{"compound": "Au3 Mg1 Ti2", "space_group": "P4/mmm", "method": "DFT (PBEsol)", "DOS within ~0.2 eV of EF [states/eV per atom]": 0.953, "spin polarization near the Fermi level [%]": -0.25, "maximum local spin moment [μB]": 0.416}
{"compound": "F4 Ge1", "space_group": "I-43m", "system": "at 3 GPa", "method": "vdW-DF3-opt1", "remark": "without LO-TO splitting", "top zone-centre optical mode [cm^-1]": 731}